Computed values

Calculations on MnNbS5 (P2_1/m) with r2SCAN+rVV10 (remark: metallic, and in good metals electrons carry most of the heat) yield a bulk/shear modulus ratio of 1.39, a longitudinal speed of sound of 4.23 km s⁻¹, a transverse sound velocity of 2.56 km s⁻¹, a mean sound velocity v_m of 2.83 km s⁻¹, a θ_Debye of 315 K and a minimum lattice thermal conductivity of 0.73 W/m-K. With r2SCAN, we obtain for Rh6Zn5Sn (Cmmm) (remark: metallic, and in good metals electrons carry most of the heat) a bulk/shear modulus ratio of 2.26, a longitudinal speed of sound of 5.39 km s⁻¹, a transverse sound velocity of 2.85 km s⁻¹, a mean sound velocity v_m of 3.18 km s⁻¹, a θ_Debye of 395 K and a minimum lattice thermal conductivity of 1.1 W/m-K. With r2SCAN, we obtain for inverse Heusler Fe2RuSi (remark: metallic, and in good metals electrons carry most of the heat) a bulk/shear modulus ratio of 2.42, a longitudinal speed of sound of 6.54 km s⁻¹, a transverse sound velocity of 3.38 km s⁻¹, a mean sound velocity v_m of 3.78 km s⁻¹, a θ_Debye of 492 K and a minimum lattice thermal conductivity of 1.4 W/m-K. With r2SCAN, we obtain for Sr2La4Mg2RuO12 (I4/mmm) (remark: metallic, and in good metals electrons carry most of the heat) a bulk/shear modulus ratio of 1.73, a longitudinal speed of sound of 6.42 km s⁻¹, a transverse sound velocity of 3.67 km s⁻¹, a mean sound velocity v_m of 4.08 km s⁻¹, a θ_Debye of 509 K and a minimum lattice thermal conductivity of 1.3 W/m-K. With r2SCAN, we obtain for MgAu5Zn4 (P4/mmm) (remark: metallic, and in good metals electrons carry most of the heat) a bulk/shear modulus ratio of 4.59, a longitudinal speed of sound of 3.48 km s⁻¹, a transverse sound velocity of 1.43 km s⁻¹, a mean sound velocity v_m of 1.62 km s⁻¹, a θ_Debye of 191 K and a minimum lattice thermal conductivity of 0.56 W/m-K. Calculations on SrMg2Zn4 (I4/mmm) with r2SCAN (remark: metallic, and in good metals electrons carry most of the heat) yield a bulk/shear modulus ratio of 2.34, a longitudinal speed of sound of 4.06 km s⁻¹, a transverse sound velocity of 2.12 km s⁻¹, a mean sound velocity v_m of 2.37 km s⁻¹, a θ_Debye of 260 K and a minimum lattice thermal conductivity of 0.63 W/m-K. Calculations on Al3O3(PO4) (R3m) with r2SCAN yield a bulk/shear modulus ratio of 1.96, a longitudinal speed of sound of 9.73 km s⁻¹, a transverse sound velocity of 5.36 km s⁻¹, a mean sound velocity v_m of 5.97 km s⁻¹, a θ_Debye of 822 K and a minimum lattice thermal conductivity of 2.4 W/m-K. Calculations on YFeSi3 (I4mm) with r2SCAN (remark: metallic, and in good metals electrons carry most of the heat) yield a bulk/shear modulus ratio of 1.77, a longitudinal speed of sound of 6.80 km s⁻¹, a transverse sound velocity of 3.86 km s⁻¹, a mean sound velocity v_m of 4.29 km s⁻¹, a θ_Debye of 511 K and a minimum lattice thermal conductivity of 1.3 W/m-K. With r2SCAN, we obtain for Y2Ir3PdGa4 (P-4m2) (remark: metallic, and in good metals electrons carry most of the heat) a bulk/shear modulus ratio of 4.85, a longitudinal speed of sound of 4.24 km s⁻¹, a transverse sound velocity of 1.70 km s⁻¹, a mean sound velocity v_m of 1.93 km s⁻¹, a θ_Debye of 220 K and a minimum lattice thermal conductivity of 0.62 W/m-K. With r2SCAN, we obtain for CaLaNiGa (Amm2) (remark: metallic, and in good metals electrons carry most of the heat) a bulk/shear modulus ratio of 2.98, a longitudinal speed of sound of 3.58 km s⁻¹, a transverse sound velocity of 1.73 km s⁻¹, a mean sound velocity v_m of 1.94 km s⁻¹, a θ_Debye of 198 K and a minimum lattice thermal conductivity of 0.46 W/m-K. With r2SCAN, we obtain for La3AgZn2 (P4/mmm) (remark: metallic, and in good metals electrons carry most of the heat) a bulk/shear modulus ratio of 2.27, a longitudinal speed of sound of 3.45 km s⁻¹, a transverse sound velocity of 1.82 km s⁻¹, a mean sound velocity v_m of 2.03 km s⁻¹, a θ_Debye of 202 K and a minimum lattice thermal conductivity of 0.44 W/m-K. With r2SCAN, we obtain for La2Rh2Ga (C2/c) (remark: metallic, and in good metals electrons carry most of the heat) a bulk/shear modulus ratio of 4.89, a longitudinal speed of sound of 3.71 km s⁻¹, a transverse sound velocity of 1.49 km s⁻¹, a mean sound velocity v_m of 1.68 km s⁻¹, a θ_Debye of 179 K and a minimum lattice thermal conductivity of 0.47 W/m-K. Calculations on K2MnSe2 (Ibam) with r2SCAN+rVV10 yield a bulk/shear modulus ratio of 2.47, a longitudinal speed of sound of 3.49 km s⁻¹, a transverse sound velocity of 1.79 km s⁻¹, a mean sound velocity v_m of 2.01 km s⁻¹, a θ_Debye of 194 K and a minimum lattice thermal conductivity of 0.41 W/m-K. Calculations on NaTaN2 (R-3m) with r2SCAN yield a bulk/shear modulus ratio of 1.38, a longitudinal speed of sound of 5.98 km s⁻¹, a transverse sound velocity of 3.63 km s⁻¹, a mean sound velocity v_m of 4.01 km s⁻¹, a θ_Debye of 523 K and a minimum lattice thermal conductivity of 1.4 W/m-K. Calculations on C4H12F6N10Si (P-1) with r2SCAN+rVV10 yield a bulk/shear modulus ratio of 2.65, a longitudinal speed of sound of 4.79 km s⁻¹, a transverse sound velocity of 2.40 km s⁻¹, a mean sound velocity v_m of 2.69 km s⁻¹, a θ_Debye of 390 K and a minimum lattice thermal conductivity of 1.3 W/m-K. Calculations on Sr2IrSi3 (Fmmm) with r2SCAN (remark: metallic, and in good metals electrons carry most of the heat) yield a bulk/shear modulus ratio of 1.57, a longitudinal speed of sound of 4.88 km s⁻¹, a transverse sound velocity of 2.87 km s⁻¹, a mean sound velocity v_m of 3.18 km s⁻¹, a θ_Debye of 331 K and a minimum lattice thermal conductivity of 0.73 W/m-K. Calculations on Zn2NiSbO6 (P21/m) with r2SCAN+U yield a bulk/shear modulus ratio of 2.25, a longitudinal speed of sound of 6.50 km s⁻¹, a transverse sound velocity of 3.44 km s⁻¹, a mean sound velocity v_m of 3.84 km s⁻¹, a θ_Debye of 528 K and a minimum lattice thermal conductivity of 1.6 W/m-K. With r2SCAN, we obtain for PrAgAs2 (Pnma) (remark: metallic, and in good metals electrons carry most of the heat) a bulk/shear modulus ratio of 1.76, a longitudinal speed of sound of 4.34 km s⁻¹, a transverse sound velocity of 2.47 km s⁻¹, a mean sound velocity v_m of 2.75 km s⁻¹, a θ_Debye of 290 K and a minimum lattice thermal conductivity of 0.65 W/m-K. With r2SCAN, we obtain for BiMoO4F (P2_1/c) a bulk/shear modulus ratio of 2.27, a longitudinal speed of sound of 4.06 km s⁻¹, a transverse sound velocity of 2.14 km s⁻¹, a mean sound velocity v_m of 2.39 km s⁻¹, a θ_Debye of 287 K and a minimum lattice thermal conductivity of 0.76 W/m-K. Calculations on Ba3Sc2TaO9 (P-3m1) with r2SCAN (remark: metallic, and in good metals electrons carry most of the heat) yield a bulk/shear modulus ratio of 1.75, a longitudinal speed of sound of 6.37 km s⁻¹, a transverse sound velocity of 3.63 km s⁻¹, a mean sound velocity v_m of 4.03 km s⁻¹, a θ_Debye of 496 K and a minimum lattice thermal conductivity of 1.3 W/m-K. With r2SCAN, we obtain for NaCuTiS3 (Pnma) a bulk/shear modulus ratio of 2.00, a longitudinal speed of sound of 4.74 km s⁻¹, a transverse sound velocity of 2.60 km s⁻¹, a mean sound velocity v_m of 2.89 km s⁻¹, a θ_Debye of 326 K and a minimum lattice thermal conductivity of 0.79 W/m-K. With r2SCAN, we obtain for Na2Zn2TeO6 (C2/m) a bulk/shear modulus ratio of 1.90, a longitudinal speed of sound of 5.48 km s⁻¹, a transverse sound velocity of 3.05 km s⁻¹, a mean sound velocity v_m of 3.40 km s⁻¹, a θ_Debye of 442 K and a minimum lattice thermal conductivity of 1.2 W/m-K. Calculations on TaNb5C4 (C2/m) with r2SCAN (remark: metallic, and in good metals electrons carry most of the heat) yield a bulk/shear modulus ratio of 1.80, a longitudinal speed of sound of 7.03 km s⁻¹, a transverse sound velocity of 3.98 km s⁻¹, a mean sound velocity v_m of 4.42 km s⁻¹, a θ_Debye of 559 K and a minimum lattice thermal conductivity of 1.5 W/m-K. Calculations on Pd3PtAl4 (R3) with r2SCAN (remark: metallic, and in good metals electrons carry most of the heat) yield a bulk/shear modulus ratio of 2.25, a longitudinal speed of sound of 5.59 km s⁻¹, a transverse sound velocity of 2.95 km s⁻¹, a mean sound velocity v_m of 3.30 km s⁻¹, a θ_Debye of 404 K and a minimum lattice thermal conductivity of 1.1 W/m-K.